Computed values

Calculations on BaCo4Sn12 (Im-3) with DFT (r2SCAN) yield a volume per atom of 23.5 Å3/atom.

With DFT (r2SCAN), we obtain for MgPaS5Sr2 (Cmc2_1) a volume per atom of 24.8 Å3/atom.